crystal  system  functional  remark  result
surface reaction CH3CH2CHCH2_ads → CH3CHCHCH2_ads + H_ads on single-crystal Ru(10-11)  -  harmonic transition-state theory on optB88-vdW//rev-vdW-DF2  the same calculation in rev-vdW-DF2 missed its lab check on barriers  lg(k_fwd/s⁻¹) at 200 °C 11.9; lg(k_fwd/s⁻¹) at 300 °C 12.1; lg(k_fwd/s⁻¹) at 400 °C 12.3; log10 of the reverse reaction rate per site in s⁻¹ at unit coverages and 300 °C 7.0; log10 of the reactive sticking coefficient at 300 °C 0.0
the reaction RhH* + H* → Rh* + H2* on Si-terminated MnP-type RhSi(011) (axes b < a < c)  -  harmonic transition-state theory on optB88-vdW//rev-vdW-DF2  the same calculation in rev-vdW-DF2 missed its lab check on barriers; the saddle is only one stage's, and another may be higher; DFT didn't follow the whole path  log10 of the site-normalized forward rate constant in s⁻¹ at unit coverages, 200 °C 2.5; log10 of the site-normalized forward rate constant in s⁻¹ at unit coverages, 300 °C 4.5; log10 of the site-normalized forward rate constant in s⁻¹ at unit coverages, 400 °C 5.9; log10 of the reverse reaction rate per site in s⁻¹ at unit coverages and 300 °C 7.0
SiBr3N(CH3)2(a) → N(CH3)2(a) + SiBr3(a) at the Si-terminated TaSi2(10-12) surface  -  harmonic transition-state theory on r2SCAN+rVV10//rev-vdW-DF2  the same calculation in rev-vdW-DF2 missed its lab check on barriers  lg(k_fwd/s⁻¹) at 200 °C 0.7; lg(k_fwd/s⁻¹) at 300 °C 2.8; lg(k_fwd/s⁻¹) at 400 °C 4.3; log10 of the reverse reaction rate per site in s⁻¹ at unit coverages and 300 °C -6.1; log10 of the reactive sticking coefficient at 300 °C -8.9
reaction MoCp(CO)2(NO)* → Mo(cyclo[CCHCHCHCH])(CO)2(NO)* + H* on Mo(321)  -  harmonic transition-state theory on r2SCAN+rVV10//rev-vdW-DF2  the same calculation in rev-vdW-DF2 missed its lab check on barriers; it probably has a faster way to split  lg(k_fwd/s⁻¹) at 200 °C 0.4; lg(k_fwd/s⁻¹) at 300 °C 2.5; lg(k_fwd/s⁻¹) at 400 °C 4.1; log10 of the reverse reaction rate per site in s⁻¹ at unit coverages and 300 °C -4.9; log10 of the reactive sticking coefficient at 300 °C 0.0
reaction AlH(Cp)* → AlH* + (Cp)* on Al-terminated γ-TiAl(110)  -  harmonic transition-state theory on rev-vdW-DF2  this method missed its lab check on barriers  lg(k_fwd/s⁻¹) at 200 °C 7.6; lg(k_fwd/s⁻¹) at 300 °C 8.5; lg(k_fwd/s⁻¹) at 400 °C 9.1; log10 of the reverse reaction rate per site in s⁻¹ at unit coverages and 300 °C 9.8
surface reaction CpH_ads → Cp_ads + H_ads on Al3Ti(110) with Al termination  -  harmonic transition-state theory on r2SCAN+rVV10//rev-vdW-DF2  the same calculation in rev-vdW-DF2 missed its lab check on barriers  lg(k_fwd/s⁻¹) at 200 °C 7.7; lg(k_fwd/s⁻¹) at 300 °C 8.8; lg(k_fwd/s⁻¹) at 400 °C 9.6; log10 of the reactive sticking coefficient at 300 °C -1.4
bond-breaking step that turns adsorbed CH2OH into adsorbed HCHO plus hydrogen adatom on Hf/N-terminated HfN(100)  -  harmonic transition-state theory on RPBE//rev-vdW-DF2  the program warned about an electronic state  lg(k_fwd/s⁻¹) at 200 °C 5.9; lg(k_fwd/s⁻¹) at 300 °C 7.0; lg(k_fwd/s⁻¹) at 400 °C 7.7; log10 of the reverse reaction rate per site in s⁻¹ at unit coverages and 300 °C -2.6
surface reaction AlCl2_ads → AlCl_ads + Cl_ads on single-crystal Rh(111)  -  harmonic transition-state theory on RPBE//rev-vdW-DF2  -  lg(k_fwd/s⁻¹) at 200 °C 10.0; lg(k_fwd/s⁻¹) at 300 °C 10.4; lg(k_fwd/s⁻¹) at 400 °C 10.7; log10 of the reverse reaction rate per site in s⁻¹ at unit coverages and 300 °C 10.1
reaction NH* + O* → OH* + N* on Al-terminated θ-CuAl2(001)  -  harmonic transition-state theory on r2SCAN+rVV10//rev-vdW-DF2  the same calculation in rev-vdW-DF2 missed its lab check on barriers  log10 of the site-normalized forward rate constant in s⁻¹ at unit coverages, 200 °C -9.0; log10 of the site-normalized forward rate constant in s⁻¹ at unit coverages, 300 °C -5.2; log10 of the site-normalized forward rate constant in s⁻¹ at unit coverages, 400 °C -2.5; log10 of the reverse reaction rate per site in s⁻¹ at unit coverages and 300 °C 5.8
decomposition of the BO adsorbate to B and O adatoms on mixed Co/Si-terminated CoSi(100)  -  harmonic transition-state theory on optB88-vdW//rev-vdW-DF2  the same calculation in rev-vdW-DF2 missed its lab check on barriers  lg(k_fwd/s⁻¹) at 200 °C -5.0; lg(k_fwd/s⁻¹) at 300 °C -1.9; lg(k_fwd/s⁻¹) at 400 °C 0.3; log10 of the reverse reaction rate per site in s⁻¹ at unit coverages and 300 °C 10.4
reaction Ti(CH3CH(CH3)O)3(NH)* → Ti(CH3CH(CH3)OH)(CH3CH(CH3)O)2N* on N/Ti-terminated TiN(100)  -  harmonic transition-state theory on rev-vdW-DF2  this method missed its lab check on barriers; no saddle, and the path may rise further  lg(k_fwd/s⁻¹) at 200 °C -4.8; lg(k_fwd/s⁻¹) at 300 °C -1.9; lg(k_fwd/s⁻¹) at 400 °C 0.2; log10(k_rev/s⁻¹) at 300 °C 11.4
surface reaction Ni(TMEDA)Cl2(ads) + Al(C2H5)3(ads) → Ni(TMEDA)Cl(ads) + Al(C2H5)3Cl(ads) on NiAl(110) with Al/Ni termination  tmeda: tetramethylethylenediamine  harmonic transition-state theory on r2SCAN+rVV10//rev-vdW-DF2  the same calculation in rev-vdW-DF2 missed its lab check on barriers; only an estimate, as no saddle converged; further bonds break past the saddle  log10 of the site-normalized forward rate constant in s⁻¹ at unit coverages, 200 °C 5.6; log10 of the site-normalized forward rate constant in s⁻¹ at unit coverages, 300 °C 6.7; log10 of the site-normalized forward rate constant in s⁻¹ at unit coverages, 400 °C 7.5; log10 of the reverse reaction rate per site in s⁻¹ at unit coverages and 300 °C 4.0